First-principles data

| Compound | Symmetry | System | Functional | Result |
|---|---|---|---|---|
| TiNiCo$_{2}$ | P4/mmm, #123 | at 2.5 GPa | WC | density of states within about 0.2 eV of the Fermi level 1.034 states/eV per atom; mean Fermi velocity 2.319 10⁵ m/s; spin polarisation near the Fermi level -32.30 %; largest spin moment on one atom 0.779 μB |
| WMo$_{2}$Pt$_{2}$ | I4mm, #107 | on the lattice of WMo2Co2 | r2SCAN meta-GGA | mean distance to the nearest neighbour 2.598 Å; mean distance from the Pt site to its 14 nearest neighbours 2.786 Å |